r2SCAN+rVV10 run on OH on a β-Si3N4(10-10) substrate with NH2 and NH areal densities of 4.5 and 4.5 nm⁻², respectively, molecular adsorption, coverage 0.76 nm⁻² (remark: at best metastable, as a reacted form is lower in r2SCAN+rVV10; a bond of the surface opens) finished: shortest O-Si bond length between adsorbate and surface = 1.64 Å, O-H(ads)···N hydrogen bond length (shortest, H···N) = 1.67 Å, largest change in oxygen-hydrogen bond length on adsorption = 0.026 Å
rev-vdW-DF2 run on atomic O adsorbed on Ru/Si-terminated CsCl-type RuSi(110) precovered with 10.3 O per nm², slab area 0.97 × 10⁻¹⁴ cm² per cell (remark: the surface itself rearranges; the layer rearranges into a lower form than its reference; may include a further rebuilding of the surface) finished: minimum adsorbate–surface O–Si distance = 1.70 Å